compound, functional, remark, reaction threshold energy from thermochemistry at 0 K [eV]
gas-phase ion-pair formation e⁻ + SnCl3(NEtMe) → SnCl2(NEtMe)⁺ + Cl⁻ + e⁻, r2SCAN-D4//ωB97X-D3(BJ), not checked against measurements, 7.57